Calculated properties

triclinic Cu3AgNb4O12 in P1 by SG4 (remark: doubtful) -> orientationally averaged effective hole mass (harmonic average) 2.572 m_e
trigonal InGeTe3 in P-31m, ultrathin sheet, 1 layer by rVV10 (remark: doubtful) -> orientationally averaged effective hole mass (harmonic average) 0.229 m_e